Relaxed structures from a DFT study of Ce on Al's site in GaAl3P4 (P-43m)

They can include metastable forms and reference structures, such as a clean host or a free molecule. Learned potentials proposed many of the starting structures, and made any amorphous part.

A periodic cell (Al17CeGa6P24, charge -1, atomic moments summing to 1.3 μB), relaxed in r2SCAN with forces of up to 0.18 eV/Å left:
48
Lattice="-5.4726 -5.4726 5.4726 -5.4726 5.4726 5.4726 -5.4726 0 -10.9453" pbc="T T T"
Al -8.175 0.03 -8.162
P -6.742 1.441 -6.942
P -9.56 -1.379 -6.77
Al -8.109 -2.838 -5.54
Ga -5.512 0.03 -5.507
Al -8.179 2.668 -5.54
P -9.355 -4.426 -4.336
P -6.89 -1.374 -4.079
P -9.556 1.322 -4.107
P -4.087 1.317 -4.089
Ce -10.444 -2.18 -3.258
Al -10.908 2.717 -2.774
Al -5.507 -2.695 -2.689
Al -2.737 -0.034 -2.716
Al -8.126 0.083 -2.631
P -6.863 -4.113 -1.357
P -12.243 1.316 -1.438
P -9.593 4.087 -1.364
P -4.123 -1.361 -1.337
P -6.774 1.438 -1.314
P -9.327 -1.152 -1.02
Ga -5.489 -0.033 0.042
Al -8.238 2.749 0.017
Al -8.142 -2.757 0.116
Ga -10.955 0.04 0.111
P -12.307 -1.448 1.355
P -4.111 1.327 1.371
P -9.602 1.441 1.44
P -6.855 4.109 1.358
P -6.818 -1.36 1.469
Al -10.921 -2.75 2.693
Al -8.244 0.011 2.744
Al -5.476 2.731 2.671
Al -5.472 -2.707 2.81
Al -13.631 -0.095 2.751
P -9.63 -1.365 4.045
P -4.12 4.032 4.049
P -6.855 -4.121 4.121
P -6.884 1.442 4.052
Al -8.318 -2.765 5.405
Ga -5.567 0.079 5.405
Ga -5.503 5.36 5.418
Ga -10.955 -0.016 5.469
Al -8.242 2.742 5.502
P -7.222 -1.137 6.596
P -9.663 1.426 6.848
P -6.863 4.079 6.864
Al -8.328 0.068 8.215

A periodic cell (Al17CeGa6P24, charge -1, atomic moments summing to 1.3 μB), relaxed in r2SCAN with forces of up to 0.19 eV/Å left:
48
Lattice="-5.4726 -5.4726 5.4726 -5.4726 5.4726 5.4726 -5.4726 0 -10.9453" pbc="T T T"
Al -8.163 0.034 -8.152
P -6.723 1.466 -6.965
P -9.563 -1.383 -6.774
Al -8.104 -2.85 -5.549
Ga -5.522 0.04 -5.522
Al -8.167 2.666 -5.546
P -9.371 -4.416 -4.325
P -6.89 -1.377 -4.083
P -9.552 1.321 -4.109
P -4.097 1.313 -4.083
P -12.339 4.071 -4.077
Ce -10.337 -2.064 -3.365
Al -10.902 2.715 -2.775
Al -5.507 -2.697 -2.691
Al -2.742 -0.031 -2.71
Al -8.124 0.081 -2.621
P -6.866 -4.113 -1.359
P -12.239 1.306 -1.442
P -9.594 4.084 -1.362
P -4.128 -1.36 -1.332
P -6.777 1.436 -1.308
P -9.331 -1.169 -1.021
Al -8.242 2.746 0.022
Al -8.148 -2.767 0.121
Ga -10.952 0.027 0.106
Ga -5.493 -0.033 0.051
P -12.308 -1.447 1.361
P -4.117 1.32 1.383
P -9.608 1.433 1.438
P -6.861 4.111 1.361
P -6.826 -1.362 1.471
Al -10.922 -2.75 2.701
Al -13.639 -0.093 2.748
Al -8.248 0.014 2.748
Al -5.478 2.735 2.674
Al -5.477 -2.711 2.809
P -6.858 -4.123 4.128
P -9.629 -1.364 4.053
P -6.887 1.444 4.055
P -4.125 4.032 4.06
Al -8.326 -2.776 5.412
Ga -5.585 0.078 5.403
Ga -5.507 5.357 5.428
Ga -10.96 -0.011 5.47
Al -8.249 2.74 5.506
P -7.222 -1.165 6.611
P -9.662 1.418 6.854
Al -8.326 0.053 8.217

A periodic cell (Al17CeGa6P24, charge -2, atomic moments summing to 1 μB), relaxed in r2SCAN:
48
Lattice="-5.4726 -5.4726 5.4726 -5.4726 5.4726 5.4726 -5.4726 0 -10.9453" pbc="T T T"
P -6.856 -1.376 -9.542
Al -8.158 0.04 -8.121
P -6.718 1.502 -6.986
P -9.554 -1.4 -6.774
Al -8.098 -2.875 -5.552
Ga -5.561 0.063 -5.535
Al -8.166 2.639 -5.545
P -9.392 -4.363 -4.275
P -6.894 -1.384 -4.082
P -9.546 1.333 -4.091
P -4.115 1.299 -4.087
Ce -10.3 -1.943 -3.454
Al -10.899 2.719 -2.775
Al -5.513 -2.704 -2.697
Al -2.747 -0.041 -2.714
Al -8.12 0.085 -2.613
P -12.23 1.306 -1.453
P -6.862 -4.124 -1.351
P -9.609 4.103 -1.354
P -4.124 -1.374 -1.333
P -6.767 1.434 -1.304
P -9.338 -1.199 -1.041
Al -8.245 2.754 0.009
Al -8.163 -2.775 0.118
Ga -5.488 -0.055 0.058
Ga -10.941 0.018 0.092
P -12.318 -1.442 1.348
P -4.111 1.298 1.393
P -9.598 1.429 1.434
P -6.86 4.1 1.364
P -6.824 -1.379 1.468
Al -10.936 -2.745 2.687
Al -8.244 -0.004 2.746
Al -5.465 2.732 2.682
Al -5.469 -2.713 2.818
Al -13.644 -0.086 2.751
P -9.632 -1.377 4.045
P -6.86 -4.131 4.125
P -6.89 1.445 4.058
P -4.119 4.032 4.074
Al -8.332 -2.785 5.42
Ga -5.6 0.07 5.409
Ga -5.485 5.386 5.443
Ga -10.951 -0.032 5.472
Al -8.238 2.749 5.525
P -7.253 -1.189 6.62
P -9.662 1.415 6.855
Al -8.327 0.047 8.215

A periodic cell (Al17CeGa6P24, atomic moments summing to 0.9 μB), relaxed in r2SCAN with forces of up to 0.12 eV/Å left:
48
Lattice="-5.4726 -5.4726 5.4726 -5.4726 5.4726 5.4726 -5.4726 0 -10.9453" pbc="T T T"
P -7.027 1.154 -6.664
Al -8.15 -2.761 -5.513
Ga -5.469 -0.068 -5.418
Al -8.252 2.72 -5.446
P -9.41 -4.297 -4.285
P -6.84 -1.413 -4.051
P -9.602 1.368 -4.079
Ce -10.953 -2.669 -2.707
Al -5.466 -2.728 -2.682
Al -2.728 0 -2.745
Al -8.13 0.074 -2.724
Al -10.939 2.754 -2.743
P -6.858 -4.104 -1.368
P -4.1 -1.342 -1.362
P -12.274 1.362 -1.41
P -6.775 1.434 -1.374
P -9.562 4.106 -1.374
P -9.333 -1.143 -1.147
Ga -5.463 0.014 0
Al -8.19 2.755 -0.011
Al -8.139 -2.72 0.065
Ga -10.917 0.071 0.053
P -12.275 -1.396 1.33
P -4.075 1.369 1.345
P -6.827 4.127 1.347
P -9.553 -4.116 1.352
P -6.807 -1.334 1.416
P -9.566 1.444 1.403
Al -10.909 -2.722 2.69
Al -13.631 -0.052 2.714
Al -2.78 -0.066 2.725
Al -8.203 0.043 2.727
Al -5.454 2.748 2.668
Al -5.494 -2.728 2.757
P -9.596 -1.336 4.039
P -6.84 1.45 4.042
P -6.843 -4.12 4.103
P -4.126 -1.408 4.121
Al -8.26 -2.721 5.389
Ga -5.484 0.079 5.387
Ga -5.454 5.403 5.396
Ga -10.944 0.012 5.45
Al -8.214 2.752 5.463
P -7.053 -1.155 6.605
P -9.623 1.424 6.827
P -6.833 4.101 6.82
Al -8.255 0.07 8.17
P -9.545 -1.405 9.501

A periodic cell (Al35CeGa12P48, charge +1), relaxed in r2SCAN:
96
Lattice="5.4726 10.9453 5.4726 5.4726 5.4726 -10.9453 -5.4726 10.9453 -5.4726" pbc="T T T"
P 1.37 15.051 -12.33
Al 2.74 13.689 -10.96
Ga 0.009 16.382 -10.915
Al 2.794 19.15 -10.88
P 3.919 9.745 -9.754
P 1.348 12.347 -9.609
P 6.837 12.309 -9.575
P -1.38 15.035 -9.569
P 4.101 15.048 -9.585
P 1.368 17.787 -9.575
P 4.137 20.535 -9.55
Ce 5.599 8.252 -8.312
Al 2.675 11.005 -8.21
Al 0.016 13.7 -8.233
Al 5.472 13.689 -8.214
Al 2.737 16.41 -8.209
Al 5.478 19.14 -8.218
Al 0.002 19.153 -8.202
Al 2.738 21.89 -8.202
Al 5.479 24.62 -8.222
P 1.372 9.57 -6.86
P -1.318 12.301 -6.903
P 4.102 12.32 -6.853
P 4.106 17.779 -6.856
P 6.82 20.531 -6.886
P 4.104 23.268 -6.853
P 1.37 15.047 -6.844
P 6.841 15.047 -6.845
P 1.371 20.521 -6.844
P 3.999 6.743 -6.743
P 7.015 9.772 -6.64
Al -2.66 13.671 -5.561
Ga -0.002 5.477 -5.477
Ga 0.017 10.946 -5.488
Al 2.734 13.681 -5.473
Al 8.21 13.688 -5.476
Ga -0.005 16.411 -5.485
Ga 5.47 16.414 -5.477
Al 2.742 19.143 -5.49
Al 8.149 19.144 -5.543
Ga 5.471 21.89 -5.492
Al 2.704 8.215 -5.444
Ga 5.45 11.024 -5.394
P -3.892 12.085 -4.335
P 1.363 6.831 -4.092
P -1.318 9.542 -4.139
P 4.105 9.574 -4.1
P 1.368 12.316 -4.106
P 6.852 12.36 -4.062
P -1.385 15.039 -4.103
P 4.102 15.045 -4.112
P 9.584 15.052 -4.111
P 1.378 17.765 -4.13
P 6.847 17.785 -4.113
P 4.111 20.515 -4.129
Al 0.024 19.143 -2.784
Al 5.47 19.15 -2.753
Al 2.752 21.886 -2.768
Al 2.739 5.469 -2.741
Al 0.026 8.212 -2.749
Al -2.661 10.867 -2.745
Al 2.732 10.942 -2.736
Al 0.003 13.68 -2.739
Al 5.451 13.692 -2.716
Al 2.737 16.407 -2.746
Al 8.177 16.384 -2.744
Al -2.674 16.482 -2.73
P 1.363 4.093 -1.374
P 4.096 6.839 -1.374
P -1.379 6.877 -1.416
P 1.369 9.58 -1.368
P -1.381 12.32 -1.38
P 4.091 12.308 -1.372
P 1.368 15.047 -1.374
P 6.822 15.04 -1.364
P -1.325 17.83 -1.368
P 4.109 17.779 -1.39
P 1.397 20.482 -1.433
Ga 0.001 5.536 -0.072
Ga -0.014 21.805 -0.1
Al 2.737 8.209 -0.006
Ga -0.003 10.944 -0.003
Ga 5.473 10.946 -0.009
Al 2.733 13.676 -0.006
Al 8.206 13.678 -0.01
Ga 0.013 16.42 -0.003
Al 2.752 19.142 -0.022
P 4.107 9.573 1.356
P 1.371 12.307 1.361
P 6.846 12.312 1.36
P 4.103 15.047 1.356
P 1.381 17.796 1.355
Al 2.734 10.93 2.722
Al 5.473 13.677 2.714
Al 2.74 16.416 2.712
P 4.102 12.314 4.083

A periodic cell (Al35CeGa12P48, charge +2, atomic moments summing to 0.8 μB), relaxed in r2SCAN with forces of up to 0.14 eV/Å left:
96
Lattice="5.4726 10.9453 5.4726 5.4726 5.4726 -10.9453 -5.4726 10.9453 -5.4726" pbc="T T T"
P 1.353 17.799 -15.019
P 4.083 12.303 -12.297
P 1.369 15.036 -12.319
Ga 5.471 5.486 -10.941
Al 2.745 8.198 -10.934
Ga -0.002 10.932 -10.931
Al 2.732 13.67 -10.93
Ga 0.01 16.281 -10.862
Al 2.882 19.15 -10.873
P 4.111 9.586 -9.584
P 1.358 12.314 -9.566
P 4.116 15.046 -9.597
P 1.359 17.805 -9.631
P -1.405 14.986 -9.508
P 4.173 20.557 -9.52
Al -2.729 10.943 -8.203
Al 2.729 10.944 -8.229
Al 0.008 13.65 -8.165
Al 5.49 13.69 -8.222
Al 2.751 16.411 -8.243
Al 0.008 19.148 -8.215
Al 5.512 19.136 -8.177
Al 2.748 21.885 -8.177
Al 8.206 21.87 -8.197
Al 5.467 24.608 -8.207
Ce 5.417 8.23 -7.551
P 1.367 9.566 -6.852
P 4.111 12.316 -6.865
P 1.385 15.06 -6.866
P 4.092 17.786 -6.862
P -1.382 12.305 -6.819
P 6.844 15.047 -6.847
P 9.572 17.784 -6.837
P 1.367 20.511 -6.847
P 6.85 20.517 -6.814
P 4.11 23.259 -6.825
P 3.714 6.448 -6.565
P 7.224 9.929 -6.614
Al -2.733 8.208 -5.463
Ga -0.003 10.942 -5.465
Al -2.746 13.678 -5.45
Al 2.74 13.688 -5.487
Al 8.224 13.69 -5.493
Ga 0.03 16.426 -5.489
Ga 5.456 16.407 -5.495
Al 2.742 19.148 -5.475
Al 2.72 24.593 -5.462
Al 2.589 8.194 -5.379
Ga 5.489 11.074 -5.408
P 4.135 9.546 -4.175
P -1.365 9.571 -4.098
P 1.379 12.315 -4.125
P -1.332 15.045 -4.131
P 4.098 15.047 -4.115
P 9.582 15.034 -4.108
P 1.384 17.79 -4.106
P 6.816 17.782 -4.117
P 4.1 20.515 -4.099
P 1.296 6.798 -4.027
P 6.881 12.368 -4.043
Al 2.733 10.931 -2.775
Al 8.059 16.27 -2.82
Al -2.582 16.551 -2.841
Al 0.052 19.197 -2.75
Al 2.729 5.461 -2.696
Al -0.04 8.217 -2.691
Al -2.734 10.943 -2.75
Al 0.024 13.685 -2.742
Al 5.415 13.668 -2.723
Al 2.736 16.412 -2.741
Al 5.456 19.138 -2.735
P 1.361 4.09 -1.356
P 4.115 6.846 -1.379
P 1.381 9.577 -1.388
P -1.353 12.312 -1.384
P 4.081 12.276 -1.379
P 1.382 15.042 -1.37
P -1.291 17.844 -1.362
P 4.091 17.785 -1.367
P 6.765 14.988 -1.326
P 1.386 20.539 -1.346
Ga 0.01 5.477 -0.006
Al 2.756 8.224 -0.016
Ga 0.022 10.942 -0.004
Ga 5.476 10.939 -0.004
Al 2.732 13.66 -0.004
Ga 0.042 16.426 -0.004
Ga 5.424 16.408 0.014
P 1.38 6.863 1.344
P 4.116 9.577 1.364
P 1.378 12.305 1.374
P 6.833 12.298 1.382
P 4.087 15.025 1.378
P 1.386 17.788 1.386
Al 2.748 10.935 2.735
Al 5.468 13.671 2.741

A periodic cell (Al35CeGa12P48, charge +1), relaxed in r2SCAN:
96
Lattice="5.4726 10.9453 5.4726 5.4726 5.4726 -10.9453 -5.4726 10.9453 -5.4726" pbc="T T T"
P 1.324 17.807 -15.013
Al 2.713 16.427 -13.684
P 4.069 12.344 -12.341
P 1.363 15.037 -12.314
Ga 5.461 5.476 -10.93
Al 2.722 13.68 -10.937
Ga 0.017 16.313 -10.859
Al 2.825 19.114 -10.869
P 3.918 9.749 -9.808
P 1.307 12.352 -9.581
P 4.105 15.034 -9.578
P 1.371 17.769 -9.569
P 6.837 17.766 -9.568
P 6.844 23.26 -9.572
P -1.401 15.003 -9.523
P 4.137 20.523 -9.537
Al -2.736 10.939 -8.195
Al 2.655 11 -8.239
Al -0.031 13.673 -8.158
Al 5.476 13.672 -8.212
Al 2.742 16.392 -8.201
Al 0.005 19.132 -8.198
Al 5.472 19.129 -8.201
Al 2.738 21.872 -8.188
Al 8.194 21.876 -8.212
Al 5.465 24.61 -8.202
Ce 5.208 8.457 -7.896
P 1.384 9.546 -6.854
P 4.115 12.275 -6.858
P 6.803 20.521 -6.861
P -1.387 12.304 -6.811
P 1.374 15.033 -6.834
P 6.837 15.031 -6.837
P 4.096 17.772 -6.839
P 9.563 17.769 -6.849
P 1.364 20.507 -6.836
P 4.087 23.261 -6.834
P 3.879 6.563 -6.626
P 7.121 9.772 -6.644
Al -2.742 8.209 -5.468
Ga 0.001 10.937 -5.47
Al 2.738 13.654 -5.473
Al 8.216 13.677 -5.472
Ga 0.01 16.409 -5.467
Ga 5.463 16.397 -5.474
Al 2.737 19.14 -5.467
Al 8.139 19.117 -5.544
Ga 5.45 21.882 -5.473
Al 2.641 8.159 -5.389
Ga 5.505 11.005 -5.399
Al -2.758 13.668 -5.439
P 4.119 9.538 -4.134
P -1.384 9.592 -4.109
P 1.372 12.296 -4.104
P -1.356 15.035 -4.104
P 4.095 15.029 -4.107
P 9.572 15.035 -4.095
P 1.373 17.781 -4.097
P 6.834 17.771 -4.098
P 4.097 20.515 -4.096
P 1.297 6.816 -4.038
P 6.857 12.349 -4.049
Al -2.634 16.49 -2.763
Al 2.719 5.456 -2.714
Al -0.042 8.24 -2.727
Al 2.73 10.911 -2.75
Al 0.009 13.669 -2.729
Al 5.423 13.66 -2.709
Al 8.117 16.308 -2.749
Al 2.731 16.401 -2.736
Al 5.457 19.133 -2.737
Al 0.033 19.177 -2.735
P 1.357 4.079 -1.363
P 4.1 6.825 -1.369
P 1.37 9.557 -1.37
P -1.363 12.296 -1.371
P 4.074 12.272 -1.367
P 1.369 15.037 -1.363
P -1.317 17.828 -1.359
P 4.089 17.778 -1.364
P 6.775 14.998 -1.338
P 1.372 20.537 -1.35
Ga 0.018 5.538 -0.085
Al 2.743 8.197 0
Ga 0.008 10.928 0.001
Ga 5.468 10.93 0.005
Al 2.723 13.655 0.004
Al 8.188 13.66 0.016
Ga 0.01 16.412 0.007
Ga 5.438 16.404 0.017
P 1.369 6.831 1.369
P 4.104 9.56 1.369
P 6.833 12.294 1.382
P 4.081 15.027 1.376
Al 2.733 10.918 2.733
Al 5.458 13.665 2.735

A periodic cell (Al35CeGa12P48, charge +1), relaxed in r2SCAN:
96
Lattice="5.4726 10.9453 5.4726 5.4726 5.4726 -10.9453 -5.4726 10.9453 -5.4726" pbc="T T T"
P 1.363 15.058 -12.321
Al 2.736 13.694 -10.946
Ga 0.003 16.359 -10.878
Ga 5.473 16.419 -10.941
Al 2.796 19.157 -10.883
P 3.973 9.713 -9.712
P 1.352 12.34 -9.6
P 4.102 15.054 -9.578
P 1.367 17.794 -9.573
P -1.391 15.019 -9.543
P 4.134 20.54 -9.543
Ce 5.512 8.148 -8.176
Al 2.688 10.997 -8.205
Al 0.015 13.684 -8.213
Al 5.471 13.687 -8.21
Al 2.741 16.416 -8.206
Al 5.477 19.143 -8.205
Al 2.738 21.891 -8.192
Al 5.472 24.624 -8.211
P -1.335 12.3 -6.883
P 6.819 20.533 -6.864
P 1.367 9.575 -6.849
P 4.096 12.327 -6.844
P 6.838 15.049 -6.842
P 1.37 15.053 -6.847
P 4.101 17.789 -6.845
P 1.365 20.524 -6.838
P 4.102 23.27 -6.842
P 3.901 6.658 -6.664
P 7.008 9.765 -6.668
Ga 0.006 10.949 -5.478
Al -2.669 13.694 -5.546
Al 2.731 13.69 -5.471
Al 8.206 13.688 -5.474
Ga 0.004 16.421 -5.484
Ga 5.463 16.413 -5.478
Al 2.735 19.15 -5.478
Al 8.158 19.148 -5.523
Ga 5.465 21.892 -5.478
Al 2.664 8.22 -5.407
Ga 5.453 11.022 -5.406
P -3.92 12.128 -4.307
P 1.336 6.823 -4.066
P -1.337 9.545 -4.13
P 4.097 9.58 -4.103
P 1.367 12.317 -4.106
P 6.853 12.351 -4.06
P 4.101 15.048 -4.104
P -1.368 15.053 -4.11
P 9.579 15.051 -4.106
P 1.377 17.775 -4.116
P 6.836 17.785 -4.108
P 4.106 20.516 -4.116
Al 8.13 16.346 -2.75
Al 0.016 19.148 -2.769
Al 2.744 21.886 -2.757
Al 2.733 5.472 -2.725
Al -0.001 8.211 -2.729
Al 5.47 8.215 -2.73
Al -2.671 10.883 -2.738
Al 2.721 10.942 -2.732
Al 0.003 13.686 -2.739
Al 5.438 13.676 -2.718
Al 2.735 16.41 -2.74
Al -2.674 16.485 -2.748
Al 5.466 19.152 -2.742
P 1.36 4.102 -1.37
P 4.099 6.847 -1.371
P -1.395 6.868 -1.396
P 1.36 9.577 -1.367
P -1.374 12.322 -1.374
P 4.084 12.302 -1.366
P 1.369 15.049 -1.369
P -1.333 17.825 -1.359
P 4.103 17.782 -1.379
P 1.392 20.488 -1.414
P 6.799 15.015 -1.348
Ga 0.009 5.535 -0.054
Ga -0.015 21.821 -0.086
Al 2.737 8.218 -0.002
Ga 5.467 10.945 0.001
Al 2.73 13.677 0
Al 8.2 13.669 0.004
Ga 0.01 16.421 0
Ga 5.458 16.418 0.004
Al 2.74 19.139 -0.01
P 1.371 6.853 1.367
P 4.104 9.576 1.367
P 1.368 12.314 1.369
P 6.836 12.31 1.371
P 4.095 15.046 1.367
P 1.37 17.794 1.368
Al 2.729 10.935 2.727
Al 5.467 13.68 2.727
Al 2.729 16.414 2.725
P 4.094 12.314 4.091

A periodic cell (Al17CeGa6P24, charge +1), relaxed in r2SCAN with forces of up to 0.19 eV/Å left:
48
Lattice="-5.4726 -5.4726 5.4726 -5.4726 5.4726 5.4726 -5.4726 0 -10.9453" pbc="T T T"
P -7.056 1.122 -6.616
Al -8.155 -2.735 -5.538
Ga -5.442 -0.097 -5.399
Al -8.281 2.729 -5.425
P -9.36 -4.324 -4.306
P -6.854 -1.423 -4.069
P -4.091 1.343 -4.113
P -9.617 1.354 -4.088
Ce -11.133 -2.923 -2.896
Al -10.957 2.736 -2.751
Al -5.474 2.695 -2.768
Al -8.2 0.005 -2.745
Al -2.743 -0.032 -2.75
P -4.118 -1.379 -1.386
P -12.303 1.36 -1.414
P -6.839 1.365 -1.379
P -9.58 4.082 -1.384
P -9.53 -1.325 -1.326
Al -8.2 -2.751 0
Ga -10.958 0.011 -0.001
Ga -5.483 -0.021 -0.024
Al -8.211 2.722 -0.014
P -12.289 -1.425 1.336
P -4.096 1.351 1.345
P -6.846 4.1 1.34
P -6.861 -1.359 1.361
P -1.375 -1.368 1.356
P -9.592 1.377 1.353
Al -5.536 -2.748 2.716
Al -13.61 -0.088 2.744
Al -2.825 -0.091 2.73
Al -8.229 0.008 2.706
Al -5.486 2.724 2.669
Al -10.951 2.7 2.75
P -9.626 -1.357 4.036
P -6.868 1.412 4.042
P -4.099 4.051 4.036
P -6.866 -4.122 4.097
P -4.172 -1.429 4.107
P -12.324 1.347 4.099
Al -8.295 -2.732 5.38
Ga -5.475 0.08 5.381
Ga -5.48 5.397 5.383
Ga -10.957 -0.009 5.456
Al -8.227 2.743 5.452
P -7.054 -1.145 6.621
P -9.632 1.409 6.813
Al -8.293 0.078 8.196

A periodic cell (Al35CeGa12P48, charge +1), relaxed in r2SCAN:
96
Lattice="5.4726 10.9453 5.4726 5.4726 5.4726 -10.9453 -5.4726 10.9453 -5.4726" pbc="T T T"
P 1.364 15.051 -12.319
Al 2.737 13.688 -10.946
Ga 0.012 16.34 -10.86
Al 2.753 19.151 -10.928
P 3.928 9.775 -9.759
P 1.344 12.342 -9.6
P 4.104 15.048 -9.578
P 1.372 17.782 -9.57
P 6.842 17.78 -9.572
P 4.106 20.52 -9.574
P -1.391 15.003 -9.534
Ce 5.349 8.04 -8.321
Al 2.68 11.008 -8.202
Al 0.014 13.675 -8.206
Al 5.472 13.684 -8.21
Al 2.741 16.407 -8.203
Al -0.002 19.144 -8.202
Al 5.457 19.141 -8.225
Al 2.729 21.879 -8.209
Al 5.473 24.615 -8.209
P -1.329 12.29 -6.881
P 6.802 20.527 -6.882
P 1.379 9.565 -6.849
P 6.908 9.655 -6.772
P 4.102 12.32 -6.845
P 1.371 15.044 -6.842
P 6.842 15.046 -6.84
P 4.104 17.78 -6.844
P 9.577 17.786 -6.838
P 1.367 20.514 -6.842
P 4.094 23.258 -6.85
P 3.888 6.621 -6.611
Ga 0.012 10.938 -5.476
Al -2.657 13.686 -5.542
Al 2.735 13.681 -5.47
Al 8.206 13.678 -5.474
Ga 0.003 16.41 -5.477
Ga 5.473 16.411 -5.473
Al 2.737 19.143 -5.48
Al 8.147 19.162 -5.537
Ga 5.463 21.888 -5.481
Al 2.727 24.603 -5.467
Al 2.669 8.212 -5.394
Ga 5.465 10.974 -5.445
P -3.872 12.105 -4.308
P 1.337 6.815 -4.061
P -1.326 9.532 -4.129
P 4.107 9.57 -4.1
P 1.374 12.306 -4.105
P 6.842 12.328 -4.085
P -1.365 15.044 -4.103
P 4.104 15.044 -4.105
P 9.582 15.051 -4.099
P 1.377 17.769 -4.118
P 6.856 17.786 -4.098
P 4.11 20.508 -4.116
Al 0.006 19.13 -2.768
Al 2.747 21.876 -2.754
Al 2.735 5.461 -2.722
Al 0.004 8.204 -2.728
Al -2.654 10.868 -2.729
Al 2.728 10.928 -2.733
Al 0.006 13.672 -2.739
Al 5.437 13.656 -2.729
Al 8.131 16.332 -2.725
Al -2.712 16.438 -2.739
Al 2.734 16.403 -2.739
Al 5.472 19.146 -2.738
P 1.36 4.092 -1.363
P 4.1 6.836 -1.367
P -1.397 6.871 -1.405
P 1.365 9.569 -1.364
P -1.368 12.312 -1.371
P 4.082 12.294 -1.365
P 1.366 15.042 -1.369
P -1.356 17.802 -1.372
P 4.106 17.773 -1.38
P 1.388 20.472 -1.417
P 6.789 14.996 -1.348
Ga 0.013 5.547 -0.067
Ga 0.008 21.813 -0.075
Al 2.738 8.208 0.001
Ga 0.003 10.94 0.004
Ga 5.469 10.936 -0.002
Al 2.728 13.67 0
Ga -0.003 16.412 -0.006
Ga 5.459 16.41 0.009
Al 2.743 19.131 -0.009
P 1.37 6.845 1.37
P 4.104 9.571 1.368
P 6.836 12.299 1.373
P 4.094 15.037 1.37
P 1.364 17.785 1.362
Al 2.735 10.933 2.735
Al 5.471 13.674 2.73
Al 2.727 16.41 2.721

A periodic cell (Al17CeGa6P24, atomic moments summing to 0.9 μB), relaxed in r2SCAN:
48
Lattice="-5.4726 -5.4726 5.4726 -5.4726 5.4726 5.4726 -5.4726 0 -10.9453" pbc="T T T"
P -7.034 1.128 -6.651
Al -8.178 -2.753 -5.491
Ga -5.458 -0.079 -5.423
Al -8.26 2.708 -5.447
P -9.456 -4.257 -4.24
P -6.839 -1.413 -4.055
P -9.606 1.365 -4.076
Al -2.728 -0.01 -2.758
Al -5.467 -2.73 -2.685
Ce -11.001 -2.619 -2.662
Al -8.129 0.074 -2.737
Al -10.953 2.741 -2.736
P -4.094 -1.351 -1.368
P -12.298 1.364 -1.395
P -6.774 1.431 -1.382
P -9.567 4.095 -1.384
P -9.312 -1.132 -1.145
Ga -5.455 0.015 -0.01
Al -8.191 2.747 -0.019
Al -8.131 -2.729 0.057
Ga -10.923 0.074 0.054
P -9.557 -4.114 1.346
P -12.287 -1.399 1.323
P -4.072 1.372 1.347
P -6.827 4.123 1.332
P -6.798 -1.338 1.404
P -9.565 1.439 1.401
Al -10.911 -2.719 2.687
Al -2.783 -0.068 2.725
Al -13.643 -0.043 2.713
Al -8.191 0.037 2.718
Al -5.456 2.756 2.665
Al -5.492 -2.733 2.752
P -9.587 -1.339 4.029
P -6.825 1.442 4.039
P -6.85 -4.122 4.086
P -4.128 -1.413 4.114
P -12.32 1.36 4.1
Al -8.256 -2.729 5.383
Ga -10.934 0.005 5.443
Ga -5.466 0.071 5.386
Ga -5.466 5.42 5.411
Al -8.201 2.747 5.456
P -7.055 -1.145 6.585
P -9.62 1.424 6.816
P -6.835 4.097 6.827
Al -8.265 0.071 8.168
P -9.551 -1.4 9.515

A periodic cell (Al17CeGa6P24, atomic moments summing to 0.9 μB), relaxed in r2SCAN with forces of up to 0.12 eV/Å left:
48
Lattice="-5.4726 -5.4726 5.4726 -5.4726 5.4726 5.4726 -5.4726 0 -10.9453" pbc="T T T"
P -9.576 -1.404 -6.806
P -6.98 1.167 -6.662
Al -8.141 -2.76 -5.496
Ga -5.444 -0.069 -5.403
Al -8.228 2.723 -5.441
P -9.378 -4.308 -4.268
P -9.568 1.364 -4.071
P -12.287 4.098 -4.101
P -6.838 -1.408 -4.042
Ce -10.905 -2.651 -2.738
Al -5.455 -2.72 -2.672
Al -2.708 -0.01 -2.728
Al -8.115 0.074 -2.709
Al -10.914 2.743 -2.736
P -6.837 -4.104 -1.36
P -12.26 1.368 -1.394
P -6.758 1.428 -1.357
P -9.552 4.094 -1.358
P -4.078 -1.353 -1.344
P -9.315 -1.142 -1.129
Ga -5.446 0.006 0.014
Al -8.18 2.744 0.006
Al -8.121 -2.729 0.08
Ga -10.911 0.069 0.071
P -9.534 -4.122 1.374
P -12.257 -1.406 1.351
P -6.79 -1.34 1.43
P -9.554 1.437 1.426
P -4.065 1.363 1.363
P -6.816 4.121 1.355
Al -10.885 -2.727 2.711
Al -13.612 -0.064 2.741
Al -2.758 -0.057 2.742
Al -8.184 0.036 2.745
Al -5.447 2.743 2.68
Al -5.474 -2.727 2.777
P -4.073 4.064 4.048
P -6.827 -4.118 4.116
P -9.576 -1.338 4.062
P -6.816 1.436 4.07
Al -8.243 -2.728 5.412
Ga -5.452 0.072 5.416
Ga -5.445 5.408 5.42
Ga -10.929 0.011 5.466
Al -8.191 2.746 5.486
P -7.047 -1.139 6.616
P -9.611 1.423 6.844
Al -8.25 0.072 8.198
